First-principles data

| Formula | Space group | Theory | First-neighbor distance r(Co–O) [Å] | First-neighbor distance r(Cu–O) [Å] | First-neighbor distance r(Gd–O) [Å] | First-neighbor distance r(Ra–O) [Å] |
|---|---|---|---|---|---|---|
| Ra2GdCu2CoO7 | Pmmm | r²SCAN+U | 1.79 | 1.96 | 2.43 | 2.80 |